Computed values

TiN [Fm-3m], free-standing 0.21 nm thick (100) film, 1 atomic layer
functional: RPBE on rescaled r2SCAN geometries
DOS at EF: 0.888 states/(eV atom)

H_O (one H on an O site) in amorphous In-Ga-Zn oxide with In:Ga:Zn = 1:1:4, averaged over sites
functional: HSE06 (relaxed in HSE06) + transition-state theory with r2SCAN prefactors
remark: a learned potential made the glass; not checked against measurements; in r2SCAN it would probably ionise first at some sites
log10 hopping rate [s⁻¹], metal-bound H to OH, lowest-Ea hop, charge state +1, 100 °C: -3.7
log10 hopping rate [s⁻¹], metal-bound H to OH, lowest-Ea hop, charge state +1, 250 °C: 1.1
log10 hopping rate [s⁻¹], metal-bound H to OH, lowest-Ea hop, charge state +1, 400 °C: 3.9

Ir(111) with subsurface interstitial S, 1.7 S/nm², most stable site at depth ≤ 2.15 Å
functional: r2SCAN+rVV10 on rescaled rev-vdW-DF2 geometries
remark: the same calculation in rev-vdW-DF2 missed its lab check on pure metals; metastable, as a structure with a displaced host atom lies lower
absorption energy (S referenced to gas-phase H2S − H2, negative = exothermic): 1.92 eV
energy difference ΔE with respect to S at the surface adsorption site: 4.35 eV

orthorhombic CaAuSn [Imm2, No. 44], r2SCAN-relaxed structure, a < b < c
functional: HSE
G/A (ballistic) across (111): 0.266 ×10¹⁵ S/m²

CHCCHCCCHCO adsorbed on Ru(10-11)
functional: rev-vdW-DF2
remark: this method missed its lab check
formation energy relative to CH4(g), H2O(g) and H2(g): 6.12 eV

sinoite (disilicon dinitride oxide), carbon–vacancy defect pair (C(N)–V(O)), charge 0, spin 1/2, about C1 symmetry, nucleus: N with 3 Si at 1.72 to 1.73 Å, 2.8 Å from the atom with the most spin
functional: HSE
p contribution to the site's PAW-sphere spin magnetisation: 0.023 electrons

hexagonal NiPdAs [P-62m, No. 189], at the r2SCAN equilibrium geometry
functional: LAK + Boltzmann transport with a constant mean free path
remark: the same calculation in r2SCAN missed its lab check
apparent carrier density 1/(e·abs(⟨RH⟩)) at 295 K: 40.7 ×10²² cm⁻³
μH(295 K) per nm of mean free path: 0.116 cm²/Vs

(0001) surface of β-Si3N4 bearing 6.0 NH2 and 6.0 NH per square nanometer, band of the rock of NH2 bonded to Si (the lower in wavenumber of 2 such; one mode per cell) at the reacting site after the step N-MoF5* + NH3 → N-MoF4(NH2)* + HF (earlier: MoF6 binds at N-H and loses F as HF; one surface proton had also moved), cell area 1.5 nm²
functional: rev-vdW-DF2
remark: such values missed their lab check in r2SCAN+rVV10; the product may have lower forms; less sure, as it couples to atoms that were held
ω_harm: 750 cm^-1

the gas-phase dissociative ionization e⁻ + AsH2Me → AsHMe + H⁺ + 2 e⁻
functional: PBE0-D3(BJ)//ωB97X-D3(BJ)
remark: not checked against measurements
thermochemical onset at 0 K: 16.63 eV

C [Fd-3m], Al on C's site next to O on C's site, charge -1, atom: C with 3 C at 1.48 to 1.55 Å and 1 Al at 2.23 Å, 2.2 Å from the defect
functional: HSE06 ΔSCF on r2SCAN geometries
remark: such values missed their lab check
C 1s core-level binding energy shift from the defect-free crystal: -3.76 eV

NbAs [I41md], free-standing 1.21 nm thick (100) film, 7 atomic layers, 300 K, current along [010]
functional: PBEsol + non-self-consistent spin-orbit coupling on rescaled r2SCAN geometries
remark: not checked against measurements; functionals differ widely on its moments
ballistic conductance per unit width: 3.98 G₀/nm
ballistic conductance per unit area: 0.256 ×10¹⁵ S/m²
area-normalized ballistic conductance relative to bulk: 5.52
conductivity relative to bulk at the same constant relaxation time: 2.19

hexagonal La2O3 [P-3m1], Er on La's site
functional: DD-RSH-CAM
distance between Er and its nearest neighbor O in the +2 charge state: 2.17 Å
off-center distance of the Er dopant, charge state +2: 0.34 Å
distance between Er and its nearest neighbor O in the 0 charge state: 2.23 Å
off-center distance of the Er dopant, charge state 0: 0.11 Å
distance between Er and its nearest neighbor O in the -1 charge state: 2.21 Å
off-center distance of the Er dopant, charge state -1: 0.10 Å

gaseous SnMe3(CH2Ph)
functional: PBE0-D3(BJ)
permanent dipole moment: 0.91 D
highest occupied molecular orbital (HOMO) energy: -6.30 eV
calculated HOMO/LUMO gap, ΔEH-L: 5.92 eV
zero-point vibrational energy: 594.0 kJ/mol
standard molar entropy S°_m(298 K): 509 J/(mol K)
wavenumber of the strongest IR-active mode in the harmonic approximation: 780 cm^-1

4H-silicon carbide [P6_3mc, No. 186], ruthenium interstitial
functional: HSE
remark: a lower state may be missing; less sure for a partly filled d or f shell; the host's gap may be too narrow; this method missed its lab check
(+/2+) thermodynamic transition level above the valence band edge: 2.10 eV
(+/2+) thermodynamic transition level below the conduction band edge: 1.04 eV
(-/+) thermodynamic transition level above the valence band edge: 2.20 eV
(-/+) thermodynamic transition level below the conduction band edge: 0.94 eV
(2-/-) thermodynamic transition level above the valence band edge: 2.43 eV
(2-/-) thermodynamic transition level below the conduction band edge: 0.71 eV

aqueous cleavage of the Si-O bond of Si(CH=CH2)(OH)2-OSiH3 (a cluster model of a low-k film or a silane's monolayer) by HF with H3O⁺, extra explicit H2O: 3, etchant: 1 mol/L, preassociated, mechanism: associative, path: alternative to lowest found
functional: r2SCAN-D4/SMD//B3LYP-D4
remark: this method missed its lab check
Gibbs energy of activation at 25 °C taken as the largest increase from the reactants or any preceding minimum: 62.3 kJ/mol

gas-phase reaction SnCl2(NH3) → SnCl2 + NH3
functional: ωB97M-V//PBE0-D3(BJ)
remark: not checked against measurements
bond dissociation energy at 298 K (as an enthalpy): 89.4 kJ/mol
Gibbs free energy of reaction at 298 K and 1 bar: 50 kJ/mol
Gibbs free energy of reaction at 500 K and 1 bar: 23 kJ/mol
Gibbs free energy of reaction at 700 K and 1 bar: -4 kJ/mol

the reaction Al(CH3)2I* → Al(CH3)2* + I* on Mo(111)
functional: harmonic transition-state theory on RPBE//rev-vdW-DF2
decadic logarithm of the forward rate coefficient in s⁻¹ at 200 °C: 11.5
decadic logarithm of the forward rate coefficient in s⁻¹ at 300 °C: 11.6
decadic logarithm of the forward rate coefficient in s⁻¹ at 400 °C: 11.7
log10 kb (s⁻¹ per site, unit coverages) at 300 °C: 7.6
base-10 logarithm of the reactive sticking coefficient at 300 °C: 0.0

3R-MoS2 [R3m], Sn on S's site, on the 3a site with 3 Mo neighbours at a mean 2.40 Å
functional: DD-RSH-CAM
remark: a charge may not be stable
(0/+) thermodynamic transition level above the valence band edge: 0.00 eV
(0/+) thermodynamic transition level below the conduction band edge: 1.38 eV

gaseous BF(NH2)2⁺, doublet, cation of: diaminofluoroborane
functional: ωB97X-D3(BJ)
zero-point energy: 1.622 eV
min. harmonic vib. freq.: 306 cm^-1
maximum harmonic vibrational wavenumber: 3623 cm^-1

Al(CH3CH(CH2)CH3)2I* on γ-TiAl(110) with Al termination
functional: rev-vdW-DF2
remark: this method missed its lab check on binding energies; some starts fell apart, so it may be short-lived
harmonic Gibbs free energy of adsorption at 10 Pa and 200 °C: -0.05 eV
harmonic Gibbs free energy of adsorption at 10 Pa and 300 °C: 0.25 eV
harmonic Gibbs free energy of adsorption at 10 Pa and 400 °C: 0.55 eV

In-doped rocksalt Al0.83Sc0.17N with 8.33% of the cation sites substituted, σ = 0, single SQS configuration, Al36Sc8In4N48
functional: r2SCAN+rVV10
effective coordination of Al atoms: 5.8
mean bond length around Al: 2.058 Å
effective coordination of Sc atoms: 5.9
mean bond length around Sc: 2.157 Å
effective coordination of In atoms: 5.9
mean bond length around In: 2.196 Å

LuNiGe [Pnma], r2SCAN structure, axes b < a < c
functional: HSE06 + Boltzmann transport with a constant mean free path
remark: the same calculation in r2SCAN missed its lab check; so anisotropic that a polycrystal's value can lie far from the mean
apparent carrier density 1/(e·abs(⟨RH⟩)) at 295 K: 2.51 ×10²² cm⁻³
μH(295 K) per nm of mean free path: 1.58 cm²/Vs

[Ti(C2H4NO2)2(OH)2] in water, distorted octahedral, singlet, ligand bound by 2 amine N and 2 carboxyl O; ligand, in any protonation state: glycinate
functional: ωB97M-V/SMD//B3LYP-D4 with no outer waters
smallest Ti–O_carboxyl WBI: 0.51
highest Wiberg bond index for coordination of the ligand's carboxyl oxygen to titanium: 0.59
lowest Wiberg bond order from Ti to the ligand's amine N: 0.29
highest Wiberg bond order from Ti to the ligand's amine N: 0.40
lowest Ti–OH Wiberg bond index: 0.99
max Wiberg BO for Ti–hydroxo bonds: 1.06

wurtzite GaN with Ti on 12.5% of the cation sites and compensating vacancies on 4.17% of the cation sites, stress-free, one quasi-random Ga40Ti6N48 cell, single domain
functional: HSE
remark: the same calculation in r2SCAN+rVV10 missed its lab check
piezoelectric tensor component d33: 3.8 pm/V
piezoelectric tensor component d31: -1.5 pm/V
piezoelectric tensor component d15: -2.6 pm/V
thin-film piezoelectric coefficient d33,f along c, substrate-clamped: 2.88 pm/V